First-principles data

A surface Zn atom (bonded to 3 O and 2 F; 1.4 Å below the adsorbate-free surface's top heavy atom) beside intact adsorbed EtSH on fluorinated wurtzite ZnO(10-10) with 11.9 F per nm² (coverage 0.75 per nm²) was studied in r2SCAN on r2SCAN+rVV10 geometries (remark: the surface is metastable, as it has a lower form; a bond of the surface opens), where its ground-state q_Bader(Zn) equals 1.41 e and its Bader charge of Zn with the core hole (hole charge included) equals 2.00 e.